With MACE-MPA-0 (machine-learned potential), we obtain for SnGe<sub>2</sub>SiTe<sub>8</sub> in P-4 a shear modulus (VRH average) of 6.19 GPa, an isotropic Young's modulus in the Voigt–Reuss–Hill (VRH) scheme of 16.22 GPa, a C11 of 20.25 GPa, a C12 of 6.74 GPa, a C13 of 15.40 GPa and a C33 of 23.81 GPa.
With PBEsol, we obtain for Ba2MgCdZn2Se6 in C2/m (+0.8% biaxial strain in the (010) plane) an E(ε) − E(0) of 0.622 meV/atom and a mean in-plane normal stress in the tension-positive convention of 0.493 GPa.
With HSE06, we obtain for HfNbMo<sub>2</sub>C<sub>4</sub> in Pmm2 a calculated band-gap energy of 0.00 eV.
With r²SCAN, we obtain for Na<sub>4</sub>AuBr<sub>2</sub>Cl in P2/m a ρ of 3.954 g/cm³, a mean distance to the closest neighbouring atom of 2.913 Å, a unit cell dimension a of 7.193 Å, a b-axis lattice constant of 4.128 Å, a length of lattice vector c of 7.258 Å and a conventional unit-cell parameter β of 109.3 degrees.
Calculations on InGa<sub>3</sub>P<sub>2</sub>Sb<sub>2</sub> in P3m1 (+1.5% (0001) biaxial strain) with HSE06 yield a volume of 26.5 Å^3/atom.
Calculations on RbSnSb in R3m with HSE06 yield a calculated band-gap energy of 0.69 eV.
With r²SCAN, we obtain for gamma-Si<sub>3</sub>N<sub>4</sub> a lowest Γ-point phonon frequency excluding acoustic modes (imaginary reported as negative) of 318.7 cm^-1, a κ<sub>l</sub>,avg (300 K) of 117.6 W m-1 K-1 and an isotopically pure lattice thermal conductivity κ<sub>pure</sub> at room temperature, averaged over x, y and z of 121.2 W m-1 K-1. Experimentally, Si3N4 (phase not stated) has a thermal conductivity of 29 W/(m K) (ceramic, 298 K, hot pressed).
With LDA, we obtain for Hg<sub>4</sub>Zn<sub>2</sub>S<sub>3</sub>Se<sub>3</sub> in P3m1 (-1.5% (0001) biaxial strain) an E(ε) − E(0) of 3.092 meV/atom and a mean in-plane normal stress in the tension-positive convention of -1.363 GPa.
Calculations on Cs<sub>2</sub>TeS<sub>2</sub> in Cmc2<sub>1</sub> with PBEsol yield a volume of 34.1 Å^3/atom.
Calculations on RbLi5O6 in Imm2 with PBEsol yield a hole eff. mass (directional harmonic avg.) of 2.875 m₀ and a maximum zone-centre phonon frequency ω<sub>max</sub> of the modelled cell of 954.0 cm^-1.
Calculations on Rb4H2O2BrCl in Pm with SevenNet-0 (machine-learned potential) yield a bulk elastic modulus of 15 GPa.
Calculations on C15 NbCr<sub>2</sub> in Fd-3m (+0.5% (001) biaxial strain) with HSE06 (remark: without LO-TO splitting) yield a highest optical phonon frequency at Γ of 416 cm^-1.